First-principles data

formula & space group & case & functional & remark & result \\
\hline
anatase TiO2 with 1 Sb for Ti and 1 N for O in 16 formula units & - & lowest arrangement found, stress-free, space group Pm & r²SCAN+rVV10 & not checked against measurements & Sb effective coordination number 6; largest antimony shift from the ideal position 0.03 Å; largest oxygen shift from the ideal position 0.07 Å; largest nitrogen shift from the ideal position 0.05 Å \\
HfZrO4 & Pc & W on Hf's site next to a vacancy of O, polar orthorhombic phase, Hf and Zr in alternate (001) planes, charge +2, on the O site with 2 Hf at 2.13 to 2.25 Å and 2 Zr at 2.13 to 2.26 Å & r2SCAN & such values missed their lab check; the ground state's spin is unsure & initial-state O 1s core-level binding-energy shift relative to the perfect crystal (single atom 2.0 Å from the defect center, lower value of the 2 inequivalent sites at that distance) 0.59 eV; initial-state ΔE_B(O 1s) w.r.t. perfect crystal (one atom at r = 2.0 Å from defect center, higher-valued of 2 site types at this r) 0.90 eV; O 1s binding energy shift relative to defect-free bulk in the initial-state approximation (single atom 2.1 Å from the defect centre) 0.83 eV; initial-state O 1s core-level binding-energy shift relative to the perfect crystal (single atom 2.6 Å from the defect center, lower value of the 2 inequivalent sites at that distance) 0.81 eV; initial-state ΔE_B(O 1s) w.r.t. perfect crystal (one atom at r = 2.6 Å from defect center, higher-valued of 2 site types at this r) 1.42 eV; O 1s binding energy shift relative to defect-free bulk in the initial-state approximation (single atom 2.9 Å from the defect centre) 0.59 eV \\
β-Si3N4(0001) with 6.0 NH2 and 6.0 NH per nm², then modified (NH2 replaced by Cl: 0.7 per nm²) & - & recoil ejection of SiCl from the surface, kick along the outward normal to the group SiCl as a whole, which has 3 Si-N bonds to the surface and whose Si lies 2.30 Å below the highest atom, 1.50 nm² cell at 0 K & r²SCAN+rVV10 on r²SCAN geometries & not checked against measurements & unrelaxed removal energy of neutral SiCl (all atoms fixed) 13.10 eV \\
SiH₂I₂* on Si-terminated C54-TiSi₂(111) precovered by Br* at 8.8 nm⁻² & - & 1.36 nm² cell & rev-vdW-DF2 & this method missed its lab check on clean surfaces; the surface itself rearranges; the layer rearranges into a lower form than its reference; a pose with a barely broken bond is lower; an adsorbed state may be short-lived; it may split as it lands; the layer has a lower arrangement that the search missed; the search may have missed a lower arrangement of the layer; may include a further rebuilding of the surface; the layer is metastable; it binds differently on the clean surface & coverage-induced change in adsorption energy from the clean surface (positive if weaker) 0.10 eV \\
cation-codoped polar orthorhombic Hf₀.₅Zr₀.₅O₂ containing Sr (6.25% of cation sites) and Ta (12.5% of cation sites) & - & stress-free, one quasi-random Hf13Zr13Ta4Sr2O64 cell & r2SCAN & not checked against measurements & bulk modulus (Voigt–Reuss–Hill average) 188 GPa; G_VRH 94 GPa \\
zinc-blende GaAs & F-43m & Na on Ga's site, net spin 1 μB at charge -1 and 0 μB at charge -2 & r²SCAN + one-dimensional multiphonon theory with HSE06 coupling & from an extrapolated curve; such values missed their lab check badly, and real capture can be far faster & direct nonradiative multiphonon hole capture cross section at T = 300 K, initial charge state -2 1.1e-14 cm² \\
ferroelectric orthorhombic HfO₂ & - & silicon atom occupying a hafnium lattice site complexed with a zirconium atom occupying a hafnium lattice site, charge -1, spin 1/2, about C1 symmetry, nucleus: Zr with 7 O at 2.06 to 2.26 Å, part of the defect, 3.26 Å from the atom with the most spin & PBEsol on HSE06 geometries & the electron may be partly the host's own; the isotropic part lacks core polarization & ⁹¹Zr anisotropic hyperfine coupling constant b (A∥ = a + 2b) 0.23 MHz \\
reaction N2H4* → 2 NH2* on Ru(10-15) precovered with 1.2 dmpd per nm² & - & 1.69 nm² cell, dmpd: 2,4-dimethylpentadienyl & RPBE//rev-vdW-DF2 & - & energy barrier for the surface reaction from the adsorbed initial state 0.42 eV; E_a of the reverse step, with the products adsorbed apart as the reference 2.94 eV \\